First-principles data

T2-MgAl2C2, (10-10) surface plane, terminated by a half-occupied layer of Mg, with AlC beneath, from the bulk band edges by r2SCAN → E_vac − E_VBM 3.41 eV
Cd4BeSe5 (space group I-4), In on Cd's site by HSE06 → E(1+/0) - E_VBM 1.95 eV, donor ionization energy (1+/0) 0.02 eV
cubic BN, B-site Mg complexed with N-site S by r2SCAN → association energy (positive if bound) for Mg_B[0] + S_N[1+] → (Mg_B-S_N)[1+] -0.22 eV, association energy (positive if bound) for Mg_B[1−] + S_N[1+] → (Mg_B-S_N)[0] 0.11 eV
AsTeS2 (space group No. 1) by r2SCAN+rVV10 → computed electronic band gap of a single layer 2.24 eV, computed monolayer direct band gap 2.33 eV, computed monolayer band gap with spin-orbit coupling 2.21 eV